We ran DFT (r2SCAN) on CaRhZn [Imma, orthorhombic] and found that its optical reflectivity R at 450 nm is 48 %, its optical reflectivity R at 550 nm is 56 %, its optical reflectivity R at 633 nm is 59 % and its optical reflectivity R at 650 nm is 60 %.

We ran GW (G0W0 from r2SCAN) on Ca6Se8Zr [Fm-3m, cubic] and found that its calculated direct gap E_g^dir is 3.25 eV, its Z_VBM is 0.78, its quasiparticle weight at the conduction band minimum is 0.78, its calculated E_g (with SOC) is 3.10 eV and its calculated direct gap E_g,dir with spin-orbit coupling included is 3.10 eV.

We ran r2SCAN+U shifted to the HSE06 gap on Cl2F4K2Mo [C2/m, monoclinic] and found that its calculated energy difference ΔE (absorption onset minus band gap) is 2.33 eV, its threshold energy for direct absorption of 10 per micrometer is 5.60 eV, its absorption coefficient at 589 nm from direct transitions is 0.00 per μm and its photovoltaic efficiency limit of a 0.5 μm film from direct optical transitions is 0.5 %.

When Cl4Cs2F2Pt [I4/mmm, tetragonal] is calculated with r2SCAN+rVV10, the E(VB) − E(VB−1) is 0.07 eV.

We ran r2SCAN+rVV10 on BaRbS4V [P21/m, monoclinic] and found that its absolute value of the nuclear quadrupole coupling constant of barium is 38.6 MHz, its position of the highest-frequency peak in the barium NQR spectrum is 21.3 MHz, its electric field gradient V_zz at V is -1.80 ×10²¹ V/m², its EFG asymmetry parameter η at the V site is 0.47, its absolute value of the nuclear quadrupole coupling constant of vanadium is 2.26 MHz and its position of the highest-frequency peak in the vanadium NQR spectrum is 0.474 MHz.

We ran r2SCAN+rVV10 on Se3SrZr [Pnma, orthorhombic] and found that its bulk modulus −V(∂P/∂V) is 51.8 GPa.

We ran DFT (r2SCAN) on RaGd2PtO5 [P4/mbm] and found that its energy separation to the next valence band of the same spin is 0.00 eV.

When Co4Cu3O12 [Im-3, cubic] is calculated with r2SCAN+U (remark: One compound that might be among its lowest competing phases, Cu5Co19O32 (structure by analogy, space group R3m, with 56 atoms in its primitive cell), went uncalculated, so the energy above the hull may be too low), the energy above the convex hull is 146 meV atom⁻¹.